* LaBiAl2O6 (space group P42/mcm): DFT-LDA relative energy E_rel (reference: I-42m ordering) 2.359 meV per atom
* Li2PbGeS4 (space group P-421m): DFT-LDA (remark: doubtful: it includes the strain energy of another functional's geometry) relative energy E_rel (reference: I-42m ordering) 261.1 meV per atom